DFT results

TiTaFeCo (F$\bar{4}$3m), neutral vacant Ta site, supercell of 32 atoms by r²SCAN (remark: doubtful) -> density of electronic states g(E) within roughly 0.4 eV on either side of the Fermi level 0.558 states/eV per atom, spin polarization ratio near the Fermi energy 50.95 %, net μ$_{spin}$ per cell 11.66 Bohr magnetons, largest on-site spin moment 1.416 Bohr magnetons
Ta2Nb5 (I4/mmm), neutral Ta vacancy, 35-atom cell by GAM -> density of electronic states g(E) within roughly 0.4 eV on either side of the Fermi level 1.365 states/eV per atom
Ir$_{2}$InO$_{6}$ (P$\bar{3}$1m), neutral N in an interstitial position, supercell of 27 atoms by HSE06 -> density of electronic states g(E) within roughly 0.4 eV on either side of the Fermi level 0.129 states/eV per atom, spin polarization ratio near the Fermi energy -95.26 %, net μ$_{spin}$ per cell 6 Bohr magnetons, largest on-site spin moment 0.794 Bohr magnetons
CaZn$_{3}$Al (I4mm) by r²SCAN -> density of electronic states g(E) within roughly 0.4 eV on either side of the Fermi level 0.394 states/eV per atom
LaIrGa$_{3}$ (Fmm2) by SCAN -> density of electronic states g(E) within roughly 0.4 eV on either side of the Fermi level 0.526 states/eV per atom
NbIr (P4/mmm), substitutional Lu impurity at the Nb site, 12.5% Lu doping by r²SCAN -> density of electronic states g(E) within roughly 0.4 eV on either side of the Fermi level 0.718 states/eV per atom
Pt$_{4}$S$_{3}$Se$_{4}$Te (P1), substitutional As impurity at the S site (site 2 of 3), on 1 of 6 sublattice sites by rVV10 -> density of electronic states g(E) within roughly 0.4 eV on either side of the Fermi level 0.253 states/eV per atom
SrScPd$_{2}$Al (I$\bar{4}$m2), neutral O in an interstitial position, supercell of 25 atoms by MS-B86bl -> density of electronic states g(E) within roughly 0.4 eV on either side of the Fermi level 0.590 states/eV per atom
Ta5Se8 (C2/m), S substituting for Se (site 1 of 3), 1 in 16 by HSE12s -> density of electronic states g(E) within roughly 0.4 eV on either side of the Fermi level 0.376 states/eV per atom
VZn2Ga (P4/mmm), neutral V-on-Zn antisite, 32-atom cell by LDA -> density of electronic states g(E) within roughly 0.4 eV on either side of the Fermi level 0.481 states/eV per atom
WAlC2 (P3m1), N substituting for C (next to 1 Al and 3 W), 1 in 18 by PBEsol -> density of electronic states g(E) within roughly 0.4 eV on either side of the Fermi level 0.363 states/eV per atom
AgCu$_{2}$ (I4/mmm), neutral vacant Ag site, supercell of 27 atoms by r2SCAN+D4 -> density of electronic states g(E) within roughly 0.4 eV on either side of the Fermi level 0.283 states/eV per atom
anti-CdI2-type Ti$_{2}$O (P$\bar{3}$m1), substitutional Au impurity at the Ti site, 25% Au doping by OFR2 -> density of electronic states g(E) within roughly 0.4 eV on either side of the Fermi level 0.620 states/eV per atom
orthorhombic SrCuO$_{2}$ by HSE03 (remark: doubtful: the k-points may have missed a band edge, or a crossing of bands) -> density of electronic states g(E) within roughly 0.4 eV on either side of the Fermi level 0.134 states/eV per atom
SrMg$_{6}$Ag$_{2}$ (P4/mmm), substitutional K impurity at the Sr site, on 1 of 4 sublattice sites by r²SCAN -> density of electronic states g(E) within roughly 0.4 eV on either side of the Fermi level 0.379 states/eV per atom
Sr$_{3}$NiAl$_{3}$Ge$_{2}$ (P31m), neutral native Al interstitial, supercell of 27 atoms by HISS -> density of electronic states g(E) within roughly 0.4 eV on either side of the Fermi level 0.171 states/eV per atom